DFT results

CFN [#44], at 2 GPa / r2SCAN+D3(BJ) / volume 14 Å³ per atom
Al₄OsLa [#51] / DFT-PBEsol / volume 19 Å³ per atom
RuAl2 [I4/mmm], +1.5% biaxial strain in the (100) plane / DFT (r2SCAN) / lattice constant c 8.565 Å / density 6.139 g/cm³ / mean distance to the nearest neighbour 2.595 Å / shortest distance from Ru to its first shell of neighbours 2.595 Å / longest distance from Ru to its first shell of neighbours 3.168 Å / strain normal to the (100) plane -0.990 % [measured: unstrained RuAl2 (Fddd): density 6.206 g/cm³ (X-ray)]
ScFeO3 [R-3c] / SCAN+rVV10 (remark: doubtful: the gap is so narrow that the bands may be crossed or inverted) / computed band gap 0.1 eV
AuCu5Sn6 [C2/m], +6.75% shear strain between [001] and [010] / optB88-vdW / density of states within about 0.4 eV of the Fermi level 0.353 states/eV per atom
PtFe₂Ti₃ [#123] / DFT (r2SCAN) / energy of formation -0.4 eV per atom
CsCl-type CsBr, -2.4% biaxial strain in the (110) plane / DD-r2SCANH / computed smallest direct gap 7.156 eV [measured: unstrained CsBr (CsCl type, Pm-3m): band gap 7.3 eV (mostly low-temperature values)]
InAg₈ [#139] / PET-MAD-S 1.6 (machine-learned potential) / volume 18 Å³ per atom